compound, system, functional, remark, lowest principal value of the saddle's elastic dipole less the ground state's orientation average (positive if it expands the crystal) [eV], middle principal value of the saddle's elastic dipole less the ground state's orientation average (positive if it expands the crystal) [eV], highest principal value of the saddle's elastic dipole less the ground state's orientation average (positive if it expands the crystal) [eV]
cubic O3Y2, "diffusion of interstitial Be, path: the lowest for long-range travel, charge +2", r²SCAN, a rival form or path lies close; not checked against measurements, -12.2, -3.1, -1.3
argutite (GeO2), "diffusion of interstitial Ta, path: the lowest for long-range travel along one line, charge +3", DD-r²SCAN, a rival form or path lies close; not checked against measurements, -19.6, -6.6, 6.2